DFT results

Calculations on NiMoP (P-62m, No. 189) with DFT-r2SCAN yield a D_calc of 8.47 g cm⁻³, a formation energy with respect to competing phases of -43 meV atom⁻¹, a cohesive energy (E_coh) of 5.14 eV per atom and an electronic density of states at the Fermi level N(E_F) of 0.79 per eV per atom. As measured, NiMoP (P-62m) has a density of 8.26 g/cm³ (ordered Fe2P (C22) type, measured density).

Calculations on Ca2Bi2O7 (Imma) with DFT-r2SCAN yield a D_calc of 6.52 g cm⁻³, a formation energy with respect to competing phases of -19 meV atom⁻¹ and a cohesive energy (E_coh) of 4.46 eV per atom.

With DFT-r2SCAN, we obtain for OsRe5Ti14ScB18 (Amm2, No. 38) a D_calc of 8.13 g cm⁻³, a formation energy with respect to competing phases of 43 meV atom⁻¹, a cohesive energy (E_coh) of 6.73 eV per atom and an electronic density of states at the Fermi level N(E_F) of 0.30 per eV per atom.

Calculations on Bi13Sc26La (Amm2, No. 38) with r2SCAN+rVV10 yield a D_calc of 6.70 g cm⁻³, a formation energy with respect to competing phases of 18 meV atom⁻¹, a cohesive energy (E_coh) of 4.33 eV per atom and an electronic density of states at the Fermi level N(E_F) of 0.69 per eV per atom.

With DFT-PBEsol, we obtain for GaCo3C (Pm-3m, No. 221) a D_calc of 8.57 g cm⁻³, a formation energy with respect to competing phases of -39 meV atom⁻¹ and an electronic density of states at the Fermi level N(E_F) of 0.40 per eV per atom.

With DFT-r2SCAN, we obtain for NbN (I41md, No. 109) a D_calc of 8.17 g cm⁻³ and a cohesive energy (E_coh) of 6.91 eV per atom. Measurements on NbN (phase not stated) find a density of 8470 kg/m³, or 8.47 g/cm³ and a cohesive energy of 7.51 eV per atom.

With DFT-r2SCAN, we obtain for AlNa2Si3ON5 (P21, No. 4) a D_calc of 3.10 g cm⁻³, a formation energy with respect to competing phases of 0 meV atom⁻¹ and a cohesive energy (E_coh) of 5.40 eV per atom.

With DFT-r2SCAN, we obtain for Be4Zr13B22 (P-6, No. 174) a D_calc of 5.82 g cm⁻³, a formation energy with respect to competing phases of 5 meV atom⁻¹, a cohesive energy (E_coh) of 6.73 eV per atom and an electronic density of states at the Fermi level N(E_F) of 0.20 per eV per atom.